Calculated properties

HSE06 on r2SCAN geometries predicts that an O atom (bonded to 3 In at 2.04 to 2.16 Å) in low-density amorphous InGaZnO$_4$ (5.53 g/cm³) (defect-free, quenched sample 7) (remark: such values missed their lab check; a learned potential made the glass) has a quadrupole coupling C_Q of ¹⁷O of 3.59 MHz.